Simulation summary

YInGe2Te6 in R3; r2SCAN+rVV10; mass per unit volume 5.64 g/cc; energy of cohesion 3.57 eV per atom